First-principles data

We ran PET-MAD-S 1.6 (machine-learned potential) on InB4As5 [Imm2, #44] and found that its transverse speed of sound in a polycrystal is 3.855 km/s and its elastic Debye temperature is 503.3 K.

We ran DFT-HSE06 on Gd3RhZn2 [P4/mmm] and found that its transverse speed of sound in a polycrystal is 1.270 km/s and its elastic Debye temperature is 151.4 K.

We ran MACE-MPA-0 (machine-learned potential) on ordered BaSr0.5Ca3.5Mg [I4mm, #107] and found that its transverse speed of sound in a polycrystal is 1.952 km/s and its elastic Debye temperature is 185.2 K.

We ran PET-OMat-S (machine-learned potential) on ordered CsNa0.5Li0.5Te0.75Se0.25 [Fmm2, #42] and found that its transverse speed of sound in a polycrystal is 1.415 km/s and its elastic Debye temperature is 140.1 K.

When K3Na3O2S [Cm] is calculated with DFT-r2SCAN, the transverse speed of sound in a polycrystal is 2.319 km/s and the elastic Debye temperature is 266.4 K.

When Rh2SbAsSe2 [P21, #4] is calculated with SevenNet-l3i5+D3(BJ) (machine-learned potential), the transverse speed of sound in a polycrystal is 2.237 km/s and the elastic Debye temperature is 283.0 K.

When RbCdIrI3BrCl2 [P1, #1] is calculated with PET-MAD-S 1.6 (machine-learned potential), the transverse speed of sound in a polycrystal is 1.102 km/s and the elastic Debye temperature is 111.5 K.

When ScAl2F9 [P-3m1, #164] is calculated with SevenNet-l3i5 (machine-learned potential), the transverse speed of sound in a polycrystal is 4.654 km/s and the elastic Debye temperature is 646.6 K.

We ran DFT-r2SCAN on MnSn4 [Fmmm, #69] and found that its transverse speed of sound in a polycrystal is 1.933 km/s and its elastic Debye temperature is 218.5 K.

We ran MACE-MPA-0+D3(BJ) (machine-learned potential) on AgInSnTe2Se2 [P1] and found that its transverse speed of sound in a polycrystal is 1.480 km/s and its elastic Debye temperature is 157.9 K.

When AlPS2Se2 [C2] is calculated with DFT (LDA), the transverse speed of sound in a polycrystal is 2.255 km/s and the elastic Debye temperature is 263.2 K.

We ran DFT-PBEsol on gallium vanadate [Cmcm, #63] and found that its transverse speed of sound in a polycrystal is 3.634 km/s and its elastic Debye temperature is 532.9 K.

When HfZrCoNi [Amm2, #38] is calculated with DFT-PBEsol, the transverse speed of sound in a polycrystal is 1.946 km/s and the elastic Debye temperature is 261.6 K.

When ordered SnPtS3.5Te0.5 [Cm, #8] is calculated with DFT-PBEsol, the transverse speed of sound in a polycrystal is 2.107 km/s and the elastic Debye temperature is 245.4 K.

When FeCo2Al4 [I4/mmm] is calculated with DFT-r2SCAN (remark: doubtful), the transverse speed of sound in a polycrystal is 4.474 km/s and the elastic Debye temperature is 624.0 K.

We ran DFT-PBEsol on Ga2AlPAs2 [P3m1, #156] and found that its transverse speed of sound in a polycrystal is 3.184 km/s and its elastic Debye temperature is 376.4 K.

When Cu3Ag3O2 [P1, #1] is calculated with MACE-MPA-0 (machine-learned potential), the transverse speed of sound in a polycrystal is 1.781 km/s and the elastic Debye temperature is 251.8 K.

We ran DFT-PBEsol on ordered NaAuBaTe1.5Se0.5 [P1, #1] and found that its transverse speed of sound in a polycrystal is 1.198 km/s and its elastic Debye temperature is 124.9 K.

We ran DFT-PBEsol on Cs2AcLaTeS3 [Pm, #6] and found that its transverse speed of sound in a polycrystal is 1.892 km/s and its elastic Debye temperature is 191.3 K.

We ran MACE-MPA-0 (machine-learned potential) on K3La3S3TeSe2 [Cm, #8] and found that its transverse speed of sound in a polycrystal is 2.140 km/s and its elastic Debye temperature is 221.8 K.

When Ba2SrMgS4 [P2/m, #10] is calculated with DFT-PBEsol, the transverse speed of sound in a polycrystal is 2.601 km/s and the elastic Debye temperature is 288.6 K.

When Mg3Sc6HfTi2 [Cmmm, #65] is calculated with PET-MAD-S 1.6 (machine-learned potential), the transverse speed of sound in a polycrystal is 2.657 km/s and the elastic Debye temperature is 311.5 K.

We ran DFT-r2SCAN on FrPtClF5 [Cm] and found that its transverse speed of sound in a polycrystal is 0.820 km/s and its elastic Debye temperature is 99.33 K.

When NaAsSe3 [C2/m, #12] is calculated with DFT-PBEsol, the transverse speed of sound in a polycrystal is 1.043 km/s and the elastic Debye temperature is 118.5 K.

We ran DFT-PBEsol on ordered Cd0.5Hg0.5Se0.5S0.5 [Cc, #9] and found that its transverse speed of sound in a polycrystal is 1.541 km/s and its elastic Debye temperature is 173.1 K.

We ran DFT-PBEsol on AgHg2InSeS3 [Cm] and found that its transverse speed of sound in a polycrystal is 1.539 km/s and its elastic Debye temperature is 175.9 K.

We ran DFT-PBEsol on ordered Ca2Al0.5Ga1.5O5 [Fmm2, #42] and found that its transverse speed of sound in a polycrystal is 3.764 km/s and its elastic Debye temperature is 546.6 K.

When Ag3In2GaO6 [C2/m] is calculated with DFT-PBEsol, the transverse speed of sound in a polycrystal is 2.247 km/s and the elastic Debye temperature is 315.5 K.

We ran PET-OMat-S (machine-learned potential) on ZnCd2C3N6 [C2/m, #12] and found that its transverse speed of sound in a polycrystal is 2.423 km/s and its elastic Debye temperature is 347.7 K.

When ordered Na2Se0.25S0.75 [Pm-3m, #221] is calculated with PET-OMAD-S (machine-learned potential), the transverse speed of sound in a polycrystal is 2.740 km/s and the elastic Debye temperature is 315.9 K.

When Sc6AsP2S3 [C2/m, #12] is calculated with PET-MAD-S 1.6 (machine-learned potential), the transverse speed of sound in a polycrystal is 4.002 km/s and the elastic Debye temperature is 498.1 K.

When InAl5P4As2 [P3m1, #156] is calculated with DFT-PBEsol, the transverse speed of sound in a polycrystal is 3.502 km/s and the elastic Debye temperature is 414.5 K.